DFT results

Within PBEsol on HSE06 geometries, Bi on Hf's site in monoclinic HfO2 (P21/c) (charge 0, spin 1/2, about C1 symmetry, nucleus: Bi with 7 O at 2.12 to 2.41 Å, part of the defect and with the most spin) (remark: this charge is never the stable one; the isotropic part lacks core polarization) is found to have an A_iso(²⁰⁹Bi) of 25305 MHz and an anisotropic ²⁰⁹Bi hyperfine constant b (A∥ = a + 2b) of 21.1 MHz.